amorphous HfO2 bearing 6.7 OH groups per square nanometer, Hf atom (in C11H24HfN3; bonded to 3 N and 5 C, and to 2 O of the surface) of reacted HfCp(NMe2)3 (split into C9H17HfN2 (on O) and C2H7N (with H from the slab, with no bond to the surface)), adsorbed at an areal density of 0.84/nm² / r2SCAN+rVV10 (remark: one small patch, and a learned potential made the glass; other products may be lower) / height above the topmost non-hydrogen atom of the adsorbate-free surface: 1.2 angstrom
RuAl(110) (clean surface), N atom (bonded to 2 C and Ti; N-C 1.45 Å, N-Ti 1.99 Å) of intact adsorbed Ti(NMe2)4, adsorbed at an areal density of 1.00/nm² / r2SCAN+rVV10 / height above the topmost non-hydrogen atom of the adsorbate-free surface: 4.7 angstrom
(111) surface of iridium with 25% of its fcc hollows occupied by oxygen in a 2×2 superstructure, Cl atom (bonded to Ta; Cl-Ta 2.28 Å; one of 2 alike) of intact adsorbed TaCl5, adsorbed at an areal density of 0.98/nm² / r2SCAN+rVV10 (remark: at best metastable, as a reacted form is lower; a bond of the surface opens) / height above the topmost non-hydrogen atom of the adsorbate-free surface: 3.2 angstrom
α-cristobalite SiO2(101) with 4.9 Si-CH3 per nm², F atom (in C4F6; bonded to C; F-C 1.37 Å; one of 3 alike) of reacted hexafluorobutadiene (turned into C5H3F6 (with CH3 from the slab, on Si)), coverage 0.61 per nm² / r2SCAN+rVV10 (remark: other products may be lower) / height above the topmost non-hydrogen atom of the adsorbate-free surface: 1.7 angstrom
adsorbate-free Ru(0001), C atom (bonded to 2 F and C, and to Ru of the surface; C-F 1.35 to 1.48 Å, C-C 1.50 Å, C-surface Ru 2.10 Å) of intact adsorbed hexafluorobutadiene, adsorbed at an areal density of 0.99/nm² / r2SCAN+rVV10 / height above the topmost non-hydrogen atom of the adsorbate-free surface: 2.0 angstrom